Computed values

BaTi2O5 (C2) / DFT-r2SCAN / elongation of the equilibrium crystal habit: 1.14 / 5 nm particle formation energy: -3.292 eV/atom